Calculated properties

At the r2SCAN+rVV10 level, CsRbAuF (space group Cmcm) shows a B_0 of 19 GPa.
According to DFT-r2SCAN, Th₂Zr₃Si₄ (space group #14) has a B_0 of 121 GPa.
At the DFT-r2SCAN level, YPd4In3 (space group Im-3m) shows a B_0 of 119 GPa.
According to DFT-r2SCAN, zirconium dioxide (space group #60) has a B_0 of 142 GPa. Experimentally, ZrO2 (phase not stated) has a bulk modulus of 212 GPa.